DFT results

At the r²SCAN level, an O atom (bonded to 1 In, 2 Ga and 1 Zn; 3.97 Å from the defect) at an O vacancy holding two H (charge 0; as two H on metals; the missing O was bonded to 2 In and 1 Zn; nearest metals In at 2.0 Å, Zn at 2.1 Å, In at 2.1 Å, Zn at 3.6 Å and Zn at 3.6 Å) in amorphous InGaZnO4 of low density (5.53 g/cm³) (remark: such values missed their lab check; a learned potential made the glass) shows a quadrupole coupling C_Q of ¹⁷O of 3.93 MHz and a field-gradient asymmetry η of 0.31.